Zr3VC2N2 in #187 by r²SCAN -> density of states within about 0.2 eV of the Fermi level 0.374 states/eV per atom
MnRhPtSn in #216 by HSE -> density of states within about 0.2 eV of the Fermi level 0.508 states/eV per atom, spin polarisation near the Fermi level -41.42 %, largest spin moment on one atom 4.390 μB